Q: What does r2SCAN+rVV10 with HSE06 band edges give for the point defect Vac(Te) in ordered Mg0.25Cd0.75Te (P-43m) (remark: further charges may be stable)?
A: The (0/2+) transition level above the valence band is 0.97 eV, the (0/2+) transition level below the conduction band is 1.02 eV, the (2−/0) transition level above the valence band is 1.77 eV and the (2−/0) transition level below the conduction band is 0.23 eV.

Task: estimate the r²SCAN result for the C(Ge)–C(Ge) pair in diamond-cubic germanium.
Answer: (1−/0) acceptor level above the valence band 0.19 eV, (2−/1−) double acceptor level above the valence band 0.45 eV and (3−/2−) triple acceptor level above the valence band 0.49 eV